Q: What does PBEsol+DMFT give for FeBe3 (No. 123) (remark: not the ground state)?
A: The maximum PM-phase persistent d-shell moment is 0.776 μB, the largest equal-time local magnetic moment of any d shell is 1.671 μB and the quasiparticle mass enhancement factor m*/m_b is 2.322.